At the HSE06 on r2SCAN geometries level, a metal with a share of the trapped electrons at an O vacancy holding one H (charge -1; with two electrons trapped on metals) in InGaZnO4 with an amorphous structure (remark: such values missed their lab check, which had only other elements; a learned potential made the glass; some sites may ionize in a larger cell; some sites aren't minima in HSE06; some sites include a lasting rearrangement of the glass; most sites are probably less stable than at charge +1) shows a size of the quadrupole coupling C_Q of ¹¹⁵In (mean over the 5 sites where it's bonded to 5 O) of 258 MHz.